HSE06 run on Ti4Ni4In2BiSb in I-4 finished: formation energy = -0.5 eV/atom
PET-OMat-S (machine-learned potential) run on NiPt4Al5 in #123 finished: formation energy = -0.9 eV/atom
PBEsol run on CaZnGa6 in P4/mmm finished: formation energy = -0.1 eV/atom
PET-MAD-S 1.6 (machine-learned potential) run on LiZrRhGe in F-43m finished: formation energy = -0.7 eV/atom
r²SCAN+rVV10 run on ZrTa2Pd3Zn6 in #44 finished: formation energy = -0.3 eV/atom
optB88-vdW run on YPd2As2 in #164 finished: formation energy = -0.7 eV/atom
LDA run on Sn3Ge3Pb2 in R3m finished: formation energy = 0.1 eV/atom
r²SCAN+rVV10 run on Ge2Te3 in #162 finished: formation energy = 0.0 eV/atom
HSE06 run on CaInGeH in #156 finished: formation energy = -0.3 eV/atom
SCAN run on Ti2PtPdCu2Al2 in #115 finished: formation energy = -0.8 eV/atom
MACE-MPA-0 (machine-learned potential) run on VWRhNi in #47 finished: formation energy = -0.2 eV/atom
PBEsol run on Cd5HgSSe5 in #146 finished: formation energy = -0.5 eV/atom
PBEsol run on LiHfPtIn in #216 finished: formation energy = -0.8 eV/atom
r²SCAN run on LaAu2ZnGe2 in #164 finished: formation energy = -0.5 eV/atom
MS-PBEl run on MgInGa4S8 in #216 finished: formation energy = -0.6 eV/atom
PBEsol run on In2BiTe in #166 finished: formation energy = -0.1 eV/atom